We ran HISS on ordered Mg0.8Zn0.2In (P-1) and found that its D(E) averaged from about 0.4 eV below to about 0.4 eV above EF is 0.325 states/eV per atom.
When the (001) surface of NbPt2Pd6 (C2/m) (11.8 Å film) is calculated with r2SCAN, the D(E) averaged from about 0.2 eV below to about 0.2 eV above EF is 0.888 states/eV per atom.
When a rhenium dopant on a tantalum site (site 2 of 2) in 4Hb-tantalum diselenide (on 1 of 12 sublattice sites) is calculated with SevenNet-l3i5 (machine-learned potential) (remark: doubtful: it includes the strain energy of another functional's geometry), the substitution energy E_sub is 1.8 eV.
When AlSiS3 (P-31m) is calculated with r2SCAN, the hole effective mass mh* harmonically averaged over directions is 1.401 m₀.